* MoPd2 in I4/mmm, #139, neutral point defect V_Mo, 27-atom cell, Pd-rich: optPBE-vdW (remark: doubtful: it includes the strain energy of another functional's geometry) E_form 1.2 eV